With HSE, we obtain for N2 on S's site in free-standing monolayer 2H-MoS2 (remark: the same atoms are lower as another defect; not checked against measurements) a charge-neutral formation energy with respect to N2 gas and α-sulfur of 3.70 eV.
Calculations on Pt_Mo point defect in suspended monolayer 2H-MoSe2 with HSE (remark: a hybrid suits the metal reservoir poorly; a lower bound, as the guest's own compounds aren't counted; not checked against measurements) yield a formation energy at q = 0 under molybdenum-rich conditions with face-centered cubic platinum as the Pt source of 3.88 eV and a formation energy at q = 0 under selenium-rich conditions with face-centered cubic platinum as the Pt source of 1.57 eV.
Calculations on Y_N in free-standing monolayer h-BN with HSE (remark: the same atoms are lower as another defect; a lower bound, as the guest's own compounds aren't counted; not checked against measurements) yield a formation energy of the neutral defect (B-rich, Y from hcp Y) of 7.16 eV and a formation energy of the neutral defect (N-rich, Y from hcp Y) of 9.83 eV.
Calculations on Ti_S point defect in suspended monolayer 2H-WS2 with rev-vdW-DF2 (remark: not checked against measurements) yield a formation energy when neutral (from hcp Ti and α-S) of 3.13 eV.
Calculations on the Ta adatom defect in free-standing monolayer WSe2 (2H phase) with HSE (remark: the same atoms are lower as another defect; not checked against measurements) yield an E_f(q = 0), μ_Ta = μ(bcc Ta) of 5.66 eV.
Calculations on Ta_Mo–H_ad complex in free-standing monolayer 2H-MoTe2 with rev-vdW-DF2 (remark: the same atoms are lower as another defect; not checked against measurements) yield a formation energy when neutral (from bcc Ta, H2 gas and bcc Mo) of 0.41 eV.